Calculated properties

α-cristobalite SiO2(101) with 4.9 single silanols per nm², reaction O-H* + AlH3(NMe3) → O-AlH2(NMe3)* + H2 (first ligand exchange), 1.63 nm² cell by transition-state theory on rev-vdW-DF2//r²SCAN+rVV10 (remark: r2SCAN+rVV10 missed its lab check on barriers) -> log10 surface reaction rate constant (s⁻¹, from the adsorbed state, 300 °C) 8.2, log10 surface reaction rate constant (s⁻¹, from the adsorbed state, 400 °C) 8.7